hydrogen interstitial (H_i) in the vicinity of the interface between HfO$_2$/SiO$_2$ and Si$_{0.75}$Ge$_{0.25}$(001) coherently strained to silicon, 6.6 Å inside Si$_{0.75}$Ge$_{0.25}$ from interface 4, where its bottom (001) surface meets SiO$_2$, bonds to 2 Si in charge state +1 and to 1 Si in charge state -1 / TASK (remark: one site in one model; the same calculation in HSE06 missed its lab check) / transition level above valence band of Si0.75Ge0.25 (+1/-1): 0.40 eV